- PtNiGeSi(0 1 0) (P2$_1$/m, no. 11), film thickness 5.4 Å: DFT-PBEsol work function 4.77 eV
- L12 HfIr$_3$(1 1 1), film thickness 9.1 Å: PBE+SOC work function 4.71 eV
- TiTaAl$_4$(0 1 0) (Amm2, no. 38), film thickness 5.9 Å: DFT-PBE work function 4.30 eV
- RuIr2Si6 (I4/mmm), (100) surface, 7.9 Å film: rVV10 work function 5.00 eV
- Si4CGe3 (Cm), (010) surface, 9.2 Å film: DFT-PBE work function 4.68 eV
- NbAsP(1 0 0) (C2/m, no. 12), film thickness 16.1 Å: DFT-PBEsol work function 4.89 eV
- D023-ZrGa$_3$(1 0 0) (I4/mmm, no. 139), film thickness 4.0 Å: DFT-PBE work function 3.89 eV
- SnSi3 (Pmma), (001) surface, 11.4 Å film, hydrogen-capped: DFT-PBE work function 3.87 eV
- CeGa2Al2 (I4/mmm), (100) surface, 4.2 Å film: DFT-PBEsol work function 4.23 eV
- TaRe$_2$(1 1 0) (I4/mmm, no. 139), film thickness 6.7 Å: DFT-PBE work function 4.79 eV
- Zr2SiGe (P21/m), (010) surface, 3.9 Å film: DFT-PBE work function 3.88 eV
- MoAl$_{12}$(0 0 1) (Im-3, no. 204), film thickness 3.8 Å: DFT-PBE work function 4.19 eV